DFT results

Ag2CaSiO4 in P213 by HSE06 → calculated smallest direct gap 1.89 eV, calculated E_gap with SO coupling 1.82 eV, theoretical density 5.23 g/cm³, formation energy ΔEcp relative to the most competing phases 252 meV per atom
AlMo2Ti in Fm-3m by r2SCAN → theoretical density 7.19 g/cm³, formation energy ΔEcp relative to the most competing phases 336 meV per atom, cohesive energy Ec 4.86 eV/atom, N(EF) 1.43 per eV per atom
Sr4CuP3O12 in I-42d by HSE06 → calculated band-gap energy 4.40 eV
YTlS2 in R-3m, (0001)-oriented surface by HSE06, as a correction to r²SCAN+rVV10 → HSE06 ionization potential 4.16 eV, HSE06 electron affinity of the most stable surface 2.17 eV
IrNa2N in P3112 by r2SCAN → formation enthalpy -0.18 eV/atom
Ta2CuAgO6 in C2/m, (110)-oriented surface, slab: large by the study of adsorption in HSE06 (starting from r²SCAN's structures) → E_ads of CO (HSE06) -0.27 eV
Zr3LaBa2AsO8 in P4/nmm, H interstitial defect (H_i) by the study of a defect in HSE06 (with r²SCAN's lattice and size correction) → HSE06 donor charge transition level below the conduction band minimum 0.74 eV, HSE06 acceptor ionisation energy of the defect, measured from the top of the valence band 1.16 eV, HSE06 trap depth of the deepest defect level, relative to the nearest band edge 0.74 eV, formation energy of interstitial H⁺ at the valence band maximum (HSE06, relative to H2 gas) 0.22 eV
Ir8Sc7K15O30 in C2/m by HSE06 → calculated band-gap energy 3.68 eV
ThCr4La11N20 in P4 by r2SCAN → G-modulus 71 GPa, Young modulus 178 GPa
Rb4Ta5W10N20 in Pmm2, (010) surface by r²SCAN+rVV10 → specific surface energy 2.52 J/m2
Na9O7P in I4/m by r2SCAN → theoretical density 2.52 g/cm³, cohesive energy Ec 3.72 eV/atom
Cu8OsSi3Se12 in P1 by r²SCANh → mean atomic volume 20.7 Å³/atom